Within r2SCAN+rVV10, C_i^{0} in tetragonal CoPt6Sn (No. 123) (supercell of 32 atoms) (remark: doubtful) is found to have a total spin moment m_s of the cell of 1.325 μ_B. Within DFT (PBEsol), the (11-20) surface of Cd2Hg2STe3 (R3m) (6.7 Å film) is found to have a surface energy γ of 0.2 J m⁻². trigonal BaSr2Zr2PbO9 (No. 156) was studied in SCAN, where its heat of formation equals -3.1 eV/atom. Within DFT (PBEsol), Mo_Nb (site 1 of 3) in monoclinic Nb5Ru (No. 12) (1 out of 20) is found to have a unit cell dimension a of 4.576 Å, a b of 13.60 Å, a length of lattice vector c of 3.206 Å, an average bond length at the dopant site (8 nearest neighbors) of 2.759 Å and a relative variation of the volume per atom of -0.506 %.